cubic Si (#227), stretched along [111] with all other stress components relaxed to a constant 2 GPa hydrostatic tension, stress and strain in excess of their hydrostatic values
functional: r²SCAN
spacing of the Si-Si neighbours stretched most by the load at 0% strain in tension: 2.373 Å
spacing of the Si-Si neighbours stretched most by the load at 1% strain in tension: 2.388 Å
spacing of the Si-Si neighbours stretched most by the load at 2.5% strain in tension: 2.413 Å
spacing of the Si-Si neighbours stretched most by the load at 5% strain in tension: 2.458 Å
spacing of the Si-Si neighbours stretched most by the load at 7.5% strain in tension: 2.510 Å
spacing of the Si-Si neighbours stretched most by the load at 10% strain in tension: 2.566 Å

tetragonal WSi2 (#139), C11b structure, (110)[1-11] shear at a constant hydrostatic pressure of 8 GPa, other stress components relaxed, stress and strain relative to the hydrostatic state
functional: r²SCAN
separation of the neighboring silicon atoms pulled apart most when sheared to 0% strain: 2.596 Å
separation of the neighboring silicon atoms pulled apart most when sheared to 1.4% strain: 2.611 Å
separation of the neighboring silicon atoms pulled apart most when sheared to 3.5% strain: 2.637 Å
separation of the neighboring silicon atoms pulled apart most when sheared to 7% strain: 2.683 Å
separation of the neighboring silicon atoms pulled apart most when sheared to 10.5% strain: 2.733 Å
separation of the neighboring silicon atoms pulled apart most when sheared to 14% strain: 2.784 Å

TiSi2 (Fddd), C54 structure, axes b < a < c, in shear on (001) along [110], other stresses relaxed
functional: r²SCAN
separation of the neighboring silicon atoms pulled apart most when sheared to 0% strain: 2.519 Å
separation of the neighboring silicon atoms pulled apart most when sheared to 1.4% strain: 2.528 Å
separation of the neighboring silicon atoms pulled apart most when sheared to 3.5% strain: 2.542 Å
separation of the neighboring silicon atoms pulled apart most when sheared to 7% strain: 2.571 Å
separation of the neighboring silicon atoms pulled apart most when sheared to 10.5% strain: 2.609 Å
separation of the neighboring silicon atoms pulled apart most when sheared to 14% strain: 2.663 Å

cubic CoSi2 (#225), CaF2-type, [100] compression, all other stresses relaxed to zero
functional: r²SCAN
Si–Si distance for the most elongated neighbor pair under 10% compressive strain: 2.759 Å
Si–Si distance for the most elongated neighbor pair under 12% compressive strain: 2.780 Å

tetragonal MoSi2 (#139), C11b-type, stress-relaxed [100] tensile test, constant hydrostatic P = 8 GPa, stress and strain referenced to the unstretched crystal at P
functional: r²SCAN
spacing of the Si-Si neighbours stretched most by the load at 12.5% strain in tension: 2.689 Å